We ran r2SCAN+rVV10 on AcPt2Pb [Pmma, #51] and found that its density is 14.16 g/cm³, its energy above competing phases is -13 meV/atom, its cohesive energy is 5.67 eV/atom and its states at Fermi level is 0.36 per eV per atom.
When TaNi2 [I4/mmm, #139] is calculated with PBE, the density is 12.45 g/cm³, the energy above competing phases is -3 meV/atom, the cohesive energy is 6.23 eV/atom and the states at Fermi level is 0.44 per eV per atom.
When EuCd2Sb2 [P-3m1, #164] is calculated with r2SCAN+rVV10, the density is 7.04 g/cm³, the energy above competing phases is -48 meV/atom, the cohesive energy is 2.75 eV/atom and the states at Fermi level is 0.07 per eV per atom.
We ran r2SCAN+rVV10 on Tl3BS3 [R3m, #160] and found that its density is 6.75 g/cm³, its energy above competing phases is 32 meV/atom and its cohesive energy is 3.71 eV/atom.
When TlCdAsS3 [Cmce, #64] is calculated with r2SCAN+rVV10, the density is 5.43 g/cm³, the energy above competing phases is -2 meV/atom and the cohesive energy is 3.14 eV/atom.
When ThPt3Al2 [P6/mmm] is calculated with r2SCAN+rVV10, the density is 13.60 g/cm³, the energy above competing phases is 103 meV/atom, the cohesive energy is 6.44 eV/atom and the states at Fermi level is 0.47 per eV per atom.
When Ba2YVO6 [Fm-3m] is calculated with r2SCAN, the density is 6.03 g/cm³, the energy above competing phases is 99 meV/atom and the cohesive energy is 6.19 eV/atom.
We ran r2SCAN+rVV10 on LaWO4Cl [Pnma, #62] and found that its density is 6.37 g/cm³, its energy above competing phases is 10 meV/atom and its cohesive energy is 6.55 eV/atom.
We ran r2SCAN+U on AgCdCr2O8 [C2/m] and found that its density is 4.40 g/cm³ and its energy above competing phases is 21 meV/atom.
We ran r2SCAN on SmPd2Pb [Fm-3m, #225] and found that its density is 11.45 g/cm³, its energy above competing phases is 28 meV/atom and its states at Fermi level is 0.57 per eV per atom.
When BaCO3 [R3m, #160] is calculated with r2SCAN, the density is 4.38 g/cm³ and the cohesive energy is 6.06 eV/atom. Experiment gives BaCO3 (witherite, Pnma) a density of 4.28 g/cm³ (approximate value).
When V7W3Si6 [P-62m, #189] is calculated with r2SCAN, the density is 8.42 g/cm³, the energy above competing phases is 14 meV/atom, the cohesive energy is 5.79 eV/atom and the states at Fermi level is 0.52 per eV per atom.